Simulation summary

(101)-oriented alpha-cristobalite SiO₂ with 4.9 Q3 Si-OH surface sites per nm², band of the bend of CH bonded to two C and Hf (the 6th highest in wavenumber of 7 such; one mode per cell) at the reacting site after the step O-H* + Hf(MeCp)2Me(OMe) → O-Hf(MeCp)Me(OMe)* + MeCpH, simulation cell of 1.6 nm²
functional: rev-vdW-DF2
remark: not checked against measurements; the product may have lower forms
absolute IR intensity A per cell (E-field perpendicular to the surface): 14 km/mol

(0001)-oriented β-Si₃N₄ with 6.0 NH₂ and 6.0 NH surface species per nm², band of the bend of NH bonded to two Si (2 modes per cell) at the reacting site before the step N-H* + SiHCl3 → N-SiHCl2* + HCl, simulation cell of 1.5 nm²
functional: GGA-PBEsol
remark: not checked against measurements
absolute IR intensity A per cell (E-field perpendicular to the surface): 17 km/mol

Si(100)-2×1 saturated with one NH₂ and one H per dimer (NH₂ groups aligned on one side of the row), band of the rock of NH2 bonded to Si (4 modes per cell), simulation cell of 1.2 nm²
functional: GGA-PBEsol
remark: not checked against measurements
absolute IR intensity A per cell (E-field perpendicular to the surface): 0.0 km/mol